Computed values

Formula; System; Functional; Remark; Mean bond length in cation plane 1 from the higher-E_vac surface [Å]; Mean bond length in cation plane 2 from the higher-E_vac surface [Å]; Mean bond length in cation plane 3 from the higher-E_vac surface [Å]; Mean bond length in cation plane 4 from the higher-E_vac surface [Å]; Mean bond length in cation plane 5 from the higher-E_vac surface [Å]
slab model of the tetragonal Hf0.5Zr0.5O2 (110) surface (P42/nmc, free-standing, 5 cation layers); pristine surface, alternating planes of hafnium and zirconium, indexed using lattice parameters 3.6, 3.6 and 5.2 Å; r²SCAN+rVV10; "not checked against measurements; the film left that phase as it relaxed, and what it became depends on the search"; 2.053; 2.114; 2.120; 2.114; 2.057